First-principles data

TPSS run on monoclinic CrSeO4 in C2/c, on the lattice of PdSeO4 finished: magnetization M = 0.7 μB/atom
WC run on cubic ZnSb2 in Pa-3 finished: DOS near E_F (about ±0.4 eV) = 0.496 states/eV per atom
AM05 run on rhombohedral AlBiPAs in R3m (remark: doubtful: it includes the strain energy of another functional's geometry) finished: ΔH_f = 0.0 eV per atom
vdW-DF-C09 run on Mo3WS5Se3 in P3m1, -0.8% biaxial strain in the (0001) plane finished: computed minimum direct energy gap = 1.549 eV
r2SCAN meta-GGA run on trigonal AlAuSe2 in P3m1 finished: DOS near E_F (about ±0.2 eV) = 0.161 states/eV per atom, average Fermi velocity = 3.526 10⁵ m/s
non-SCC DFTB (tight binding) run on lonsdaleite (C) in P6_3/mmc, +1.6% biaxial strain in the (0001) plane finished: hole effective mass m_h* harmonically averaged over directions = 0.586 m_e, strain energy = 12.09 meV/atom, ⟨σ_∥⟩ (tension positive) = 20.38 GPa; vs measured: unstrained C (diamond, Fd-3m): hole mass = 0.75 m_e (298 K)
PET-OMat-S (machine-learned potential) run on rhombohedral Cu3HgMgS5 in R3m finished: G_Hill = 14.92 GPa, Young's modulus (Voigt–Reuss–Hill average) = 41.68 GPa, VRH Poisson's ratio = 0.396, v_L (polycrystal) = 4.288 km s⁻¹, transverse sound velocity v_t of the polycrystalline aggregate = 1.777 km s⁻¹, Debye temperature from elastic constants = 219.7 K
DFT (PBE) run on rhombohedral AlInO3 in R32, -1.5% biaxial strain in the (11-20) plane finished: strain perpendicular to the (11-20) plane = 1.217 %
DFT (PBE) run on rhombohedral Nb3Ti2N5 in R-3m, +1% biaxial strain in the (11-20) plane, other dimensions held finished: computed band gap = 0.0 eV
r2SCAN meta-GGA run on LaV5O12 in R-3m finished: magnetization M = 0.2 μB/atom
DFT (PBEsol) run on monoclinic SnGe3Te4 in Cm finished: volume = 27 Å³ per atom
DFT (PBEsol) run on rhombohedral Al4In3P3As4 in R3m, +0.8% uniaxial strain along [0001] finished: avg. transverse strain ε_T = -0.179 %
PBE+D3(BJ) run on rhombohedral SnSTe in R3m finished: ΔH_f = -0.1 eV per atom
r2SCAN meta-GGA run on cubic AgPO3 in Fd-3m finished: electron band mass = 0.32 m_e
DFT (PBEsol) run on orthorhombic Y2Se2HI in Pmm2, +1.5% biaxial strain in the (010) plane finished: cell parameter a = 3.819 angstrom, b-axis length = 3.858 angstrom, lattice parameter c = 9.719 angstrom, ρ = 5.376 g/cm^3, average nearest-neighbor distance ⟨d_NN⟩ = 2.548 angstrom, shortest center-to-vertex distance in the I coordination polyhedron = 2.988 angstrom
SevenNet-0 (machine-learned potential) run on orthorhombic VNbP2 in Imm2, -1.5% biaxial strain in the (001) plane finished: strain energy = 5.732 meV/atom, ⟨σ_∥⟩ (tension positive) = -4.092 GPa
DFT (PBE) run on trigonal CuAg2Co3 in P3m1, -1.6% biaxial strain in the (0001) plane finished: magnetization M = 0.8 μB/atom
r2SCAN meta-GGA run on Mn2GaAlIn2 in P4mm (remark: not the ground state) finished: volume = 19 Å³ per atom
RPBE run on rhombohedral Cu5S2Se2Te in R3m finished: ΔH_f = 0.0 eV per atom
DFT (PBEsol) run on cubic AlTi3Ge in Pm-3m finished: DOS near E_F (about ±0.2 eV) = 0.928 states/eV per atom
DFT-LDA run on hexagonal ReTi3S4Se4 in P-6m2, on the lattice of Mo3ReS4Se4 finished: DOS near E_F (about ±0.4 eV) = 0.569 states/eV per atom, spin polarization near E_F = 2.72 %, largest on-site spin moment = 0.222 μB
MACE-MPA-0 (machine-learned potential) run on tetragonal NiCo2Fe in P4/mmm finished: C44 = 118.2 GPa, VRH Poisson's ratio = 0.303, v_L (polycrystal) = 5.716 km s⁻¹, transverse sound velocity v_t of the polycrystalline aggregate = 3.036 km s⁻¹, Debye temperature from elastic constants = 450.7 K
PET-MAD-S 1.6 (machine-learned potential) run on orthorhombic ZnCd3S4 in Cmmm finished: volume = 19 Å³ per atom
DFT (PBEsol) run on orthorhombic AlGa3P4 in Amm2, -0.75% biaxial strain in the (001) plane finished: strain energy = 1.079 meV/atom, ⟨σ_∥⟩ (tension positive) = -1.056 GPa
r2SCAN meta-GGA run on orthorhombic CoNaO2 in Pmmn (remark: doubtful) finished: magnetization M = 0.2 μB/atom
PET-OMat-S (machine-learned potential) run on cubic CuMg3O4 in Pm-3m, +1% biaxial strain in the (001) plane, other dimensions held finished: strain energy = 2.083 meV/atom, ⟨σ_∥⟩ (tension positive) = 3.353 GPa
PET-OMat-S (machine-learned potential) run on Ta3Cu in Pm-3m finished: G_Hill = 26.33 GPa, Young's modulus (Voigt–Reuss–Hill average) = 75.28 GPa, C11 = 179.1 GPa, C12 = 178.5 GPa, C44 = 86.31 GPa, VRH Poisson's ratio = 0.430
DFT (PBE) run on hexagonal MnTa4S8 in P6_3/mmc finished: largest on-site spin moment = 3.887 μB; vs measured: Mn0.25TaS2 (alloy): ordered moment = 4.2 μB (for Mn, 4.2 K)
DFT (PBE) run on Cr3Si-type PtTi3, +3% uniaxial strain along [111] finished: cell parameter a = 5.059 angstrom, ρ = 8.698 g/cm^3, average nearest-neighbor distance ⟨d_NN⟩ = 2.594 angstrom, shortest center-to-vertex distance in the Ti coordination polyhedron = 2.530 angstrom, longest Ti bond length in the first coordination shell = 3.158 angstrom, avg. transverse strain ε_T = -0.963 %; vs measured: unstrained PtTi3 (A15, Pm-3n): a = 5.033 Å
DFT (PBEsol) run on Cu2CdSnO4 in P-3m1, +2.4% biaxial strain in the (0001) plane finished: strain perpendicular to the (0001) plane = -1.784 %
MS2 run on tetragonal TaHfCN in P4/mmm finished: DOS near E_F (about ±0.2 eV) = 0.311 states/eV per atom, average Fermi velocity = 9.169 10⁵ m/s
PET-OMat-S (machine-learned potential) run on RhRuAl2 in P4/mmm finished: G_Hill = 110.8 GPa, Young's modulus (Voigt–Reuss–Hill average) = 279.3 GPa, C11 = 343.5 GPa, C12 = 115.6 GPa, C13 = 126.8 GPa, C33 = 327.0 GPa